Calculated properties

[PET-OMAD-S (machine-learned potential)] Hf5NbAl2C4 (P3m1, no. 156): Voigt–Reuss–Hill shear modulus = 108.3 GPa, modulus of elasticity (Hill average) = 262.6 GPa, elastic modulus C11 = 302.9 GPa, elastic modulus C12 = 83.29 GPa, elastic modulus C13 = 85.37 GPa, elastic modulus C33 = 259.1 GPa
[EAM (force field)] Mo5Ag3 (C2/m, no. 12): volume per atom = 17 Å³ per atom
[DFT (r2SCAN)] KTaO3 (Pm-3m): electron band mass = 0.42 mₑ [measured: electron mass 0.69 m_e (perovskite)]
[MACE-MPA-0 (machine-learned potential)] TiW (I4_1/amd, no. 141): volume per atom = 16 Å³ per atom
[r2SCAN+rVV10] C2H12F6N6Ti (C2/m, no. 12): ΔE_f = -1.2 eV per atom
[DFT (PBEsol)] CdNbPt2 (P4/mmm, no. 123), at the lattice parameters of MgNbPt2: electronic DOS in a window of about ±0.2 eV centered on the Fermi energy = 0.424 states/eV per atom
[DFT (PBEsol)] Ti6ZnSn (P4/mmm, no. 123), -2% uniaxial deformation along [001]: computed band-gap energy = 0.0 eV
[MACE-MPA-0 (machine-learned potential)] Pb6Se5 (C2/m, no. 12): volume per atom = 31 Å³ per atom
[vdW-DF-cx] ordered Hf0.5Zr0.5SeTe (P-3m1, no. 164), under biaxial strain of -0.5% in the (0001) plane: computed band-gap energy = 0.0 eV
[GW (G0W0@PBEsol)] Li2RhGa (F-43m, no. 216), under biaxial strain of +1.2% in the (001) plane: electronic DOS in a window of about ±0.2 eV centered on the Fermi energy = 0.343 states/eV per atom, average v_F = 7.484 10⁵ m/s
[hybrid DFT (HSE06)] FePdS2 (P-6m2), on the lattice of VPdS2: elastic modulus C13 = 66.97 GPa, elastic modulus C33 = 376.9 GPa, elastic modulus C44 = 23.37 GPa, largest atomic spin magnetic moment = 2.986 μB, Poisson's ratio (Hill) = 0.323, aggregate compressional wave velocity V_P = 4.991 km s⁻¹
[DFT (PBEsol)] nickel(II) niobate (NiNb2O6) (P-42_1m, no. 113): electron band mass = 5.38 mₑ
[DFT (r2SCAN)] Mn2Ru3Pt2Ni3 (P4/mmm, no. 123) (remark: doubtful): electronic DOS in a window of about ±0.2 eV centered on the Fermi energy = 0.748 states/eV per atom, near-E_F spin polarization = 14.60 %, Voigt–Reuss–Hill shear modulus = 105.4 GPa, modulus of elasticity (Hill average) = 272.5 GPa, elastic modulus C11 = 387.0 GPa, elastic modulus C12 = 101.4 GPa
[DFT (r2SCAN)] ScAg5As (P4/mmm, no. 123): volume per atom = 19 Å³ per atom
[SOGGA11] Zr2Co2Cu (C2/c) (remark: doubtful: it includes the strain energy of another functional's geometry): ΔE_f = -0.3 eV per atom
[r2SCAN+rVV10] CoNiCl6 (P-31m, no. 162), +3% [0001] uniaxial strain, lateral dimensions fixed (remark: doubtful: the average over energy may be far from the value at the Fermi level itself, and can even change the other way): electronic DOS in a window of about ±0.2 eV centered on the Fermi energy = 0.481 states/eV per atom
[DFT (r2SCAN)] Hg3Mg5S7Se (P3m1): electron band mass = 0.20 mₑ
[DFT (LDA)] CaH2Se2 (P-3m1) (remark: doubtful: it includes the strain energy of another functional's geometry): ΔE_f = -0.8 eV per atom
[MS-PBEl] FePd2Ga (P4/mmm, no. 123) (remark: doubtful: it includes the strain energy of another functional's geometry): ΔE_f = -0.4 eV per atom
[r2SCAN+rVV10] GeBiSbTe4 (Cm, no. 8), under biaxial strain of -2.4% in the (100) plane: longest Sb–X distance (X = first-shell neighbor) = 3.207 Å, (100) out-of-plane strain = 1.965 %
[DFT (r2SCAN)] ordered InAs0.2Sb0.8 (R3m, no. 160), under biaxial strain of +3% in the (0001) plane: (0001) out-of-plane strain = -1.690 %
[DFT (PBEsol)] YbFCl (P4/nmm, no. 129), at a pressure of 12 GPa (remark: doubtful: two programs disagree under PBEsol; 4f levels left out): computed E_g (direct) = 5.166 eV
[DFT (r2SCAN)] ordered In0.2Ga0.6Al0.2Sb (Cm, no. 8): lattice parameter a = 7.629 Å, b lattice parameter = 4.405 Å, unit cell dimension c = 18.18 Å, density = 5.271 g/cm³, mean nearest-neighbor separation = 2.674 Å, conventional unit cell angle β = 98.04 degrees
[DFT (r2SCAN)] TiRhCo2 (P4/mmm, no. 123) (remark: doubtful: a missing or small moment may come from starting with too little spin, or none): volume per atom = 12 Å³ per atom